DFT results

At the r²SCAN+rVV10 level, ZrO$_2$ with the monoclinic P21/c structure and dual cation substitution by Zn (6.25%) and W (6.25%) (stress-free, one quasi-random Zr28Zn2W2O64 cell) shows a β of 99.0 ° and a cell volume normalized per cation site of 34.64 Å3.